DFT results

Within PET-OMAD-S (machine-learned potential), SnMg2GeP4 (I-4) is found to have a transverse wave speed c_T in a polycrystalline solid of 2.871 km/s and a Debye characteristic temperature from elastic data of 334.6 K.
NbTl2FrSeS3 (Cm) was studied in PET-MAD-S 1.6 (machine-learned potential), where its transverse wave speed c_T in a polycrystalline solid equals 1.069 km/s and its Debye characteristic temperature from elastic data equals 109.6 K.
Within DFT (r2SCAN), CdCa3BaTe5 (Cm) is found to have a transverse wave speed c_T in a polycrystalline solid of 1.700 km/s and a Debye characteristic temperature from elastic data of 174.7 K.
Within MACE-MPA-0 (machine-learned potential), NiMn2Pt6Fe3 (C2/m) (remark: not the ground state) is found to have a transverse wave speed c_T in a polycrystalline solid of 2.261 km/s and a Debye characteristic temperature from elastic data of 311.3 K.
Within DFT-PBEsol, Cs2RbMg3H9 (R-3m) is found to have a transverse wave speed c_T in a polycrystalline solid of 2.548 km/s and a Debye characteristic temperature from elastic data of 334.8 K.
AlCoPt2 (P4/mmm) was studied in HSE12, where its transverse wave speed c_T in a polycrystalline solid equals 2.572 km/s and its Debye characteristic temperature from elastic data equals 355.1 K.
Within SevenNet-l3i5 (machine-learned potential), Mg2SiGeSb4 (I-4) is found to have a transverse wave speed c_T in a polycrystalline solid of 1.744 km/s and a Debye characteristic temperature from elastic data of 183.9 K.
Within DFT-PBEsol, Cd2MgCaO4 (Cmmm) is found to have a transverse wave speed c_T in a polycrystalline solid of 3.344 km/s and a Debye characteristic temperature from elastic data of 481.2 K.
Sr4SbAs (Cmcm) was studied in MACE-MPA-0 (machine-learned potential), where its transverse wave speed c_T in a polycrystalline solid equals 2.050 km/s and its Debye characteristic temperature from elastic data equals 205.5 K.
Within DFT-PBEsol, BeCd2MgTe4 (Pm) is found to have a transverse wave speed c_T in a polycrystalline solid of 1.757 km/s and a Debye characteristic temperature from elastic data of 187.6 K.
Within DFT-PBEsol, MgCsRbBr2Cl2 (I4mm) is found to have a transverse wave speed c_T in a polycrystalline solid of 1.576 km/s and a Debye characteristic temperature from elastic data of 166.1 K.
Within DFT (LDA), VAlO4 (Cmcm) is found to have a transverse wave speed c_T in a polycrystalline solid of 4.402 km/s and a Debye characteristic temperature from elastic data of 664.6 K.
ZnHgCd2Te4 (Pm) was studied in PET-OMat-S (machine-learned potential), where its transverse wave speed c_T in a polycrystalline solid equals 1.544 km/s and its Debye characteristic temperature from elastic data equals 157.8 K.
AgCuGa2SeSTe2 (P1) was studied in DFT-PBEsol, where its transverse wave speed c_T in a polycrystalline solid equals 1.992 km/s and its Debye characteristic temperature from elastic data equals 228.9 K.
Within DFT-PBEsol, Zn3CdTeSe3 (Pm) is found to have a transverse wave speed c_T in a polycrystalline solid of 2.046 km/s and a Debye characteristic temperature from elastic data of 233.2 K.
Al3InSb2P2 (P3m1) was studied in hybrid DFT (HSE06), where its transverse wave speed c_T in a polycrystalline solid equals 2.979 km/s and its Debye characteristic temperature from elastic data equals 333.1 K.